Computed values

According to DD-PBE0 on HSE06 geometries, a substitutional Ir impurity at the Al site in wurtzite AlN (charge -2, spin 1, about C3v symmetry, nucleus: Al with 4 N at 1.83 to 1.93 Å, 3.09 Å from the atom with the most spin, mean of 6 alike) (remark: the isotropic part lacks core polarization) has a ²⁷Al Fermi contact coupling A_iso of -2.57 MHz and a ²⁷Al dipolar hyperfine coupling b (A∥ = a_iso + 2b) of 0.66 MHz. At the DFT-HSE06 level, a substitutional Re impurity at the Al site in alpha-Al2O3 in R-3c, #167 (charge +1, spin 3/2, about C3 symmetry, nucleus: Al with 6 O at 1.85 to 1.98 Å, 3.53 Å from the atom with the most spin, mean of 3 alike) (remark: the isotropic part lacks core polarization) shows a ²⁷Al Fermi contact coupling A_iso of 3.44 MHz and a ²⁷Al dipolar hyperfine coupling b (A∥ = a_iso + 2b) of 0.63 MHz.